formula	case	theory	closest O-Si approach in the cell [Å]	closest Si-Si approach in the cell [Å]
Si2N2O	recoiling Si atom, sinoite structure, axes c < b < a, bonded to 3 N and 1 O, 200-atom cell at 0 K, kicked along [0.15 0.22 -1], 48° from pointing at a bonded neighbour, on a line that passes 0.8 Å from the N atom 3.1 Å ahead, one trajectory after a recoil of 61.6 eV	r2SCAN molecular dynamics	1.41	1.69